First-principles data

crystal  symmetry  theory  result
AgMoO$_{6}$Te  P$\bar{3}$1c  r²SCAN  VB1–VB2 splitting in the spin channel of the VBM 0.00 eV
AsBi$_{3}$Te$_{3}$  P2$_{1}$/m  r2SCAN+rVV10 shifted to the HSE06 gap  RI (long-wavelength limit) 6.75; high-frequency dielectric constant 45.5; RI at 589 nm 3.56; zero-frequency electronic birefringence Δn(0) 1.518; Δn(589 nm) 1.583; optical absorption edge at 1 μm⁻¹ (direct transitions only) 0.64 eV